First-principles data

TlBiBr4 (Cmmm)
functional: PBE
electron effective mass m*: 0.39 m_0

Li2PtIn (F-43m)
functional: MACE-MPA-0 (machine-learned potential)
average volume per atom: 16 Å3/atom

Al4N3As (Pmm2)
functional: PBE
remark: doubtful: the k-mesh, or the interpolation on it, may be too coarse
N(E) within ~0.2 eV of E_F: 0.105 states/eV per atom

ThB₆ (Pm3̄m)
functional: PBEsol
remark: without LO-TO splitting
highest phonon wavenumber at q = 0 (without LO–TO splitting): 1356 cm⁻¹